Calculated properties

HSE06 run on hexagonal La2O3 (P-3m1, #164), platinum substitutional on lanthanum finished: dNN(Pt–O) at q = +4 = 1.95 angstrom, off-centre displacement of the Pt atom at charge +4 = 0.43 angstrom, dNN(Pt–O) at q = +1 = 2.08 angstrom, off-centre displacement of the Pt atom at charge +1 = 0.31 angstrom, dNN(Pt–O) at q = -1 = 2.01 angstrom, off-centre displacement of the Pt atom at charge -1 = 1.20 angstrom
HSE06 run on tetragonal BaTiO3, platinum substitutional on titanium (remark: the perfect host is probably unstable at 0 K; this charge state isn't settled) finished: dNN(Pt–O) at q = 0 = 1.99 angstrom, off-centre displacement of the Pt atom at charge 0 = 0.17 angstrom, dNN(Pt–O) at q = -2 = 2.03 angstrom, off-centre displacement of the Pt atom at charge -2 = 0.13 angstrom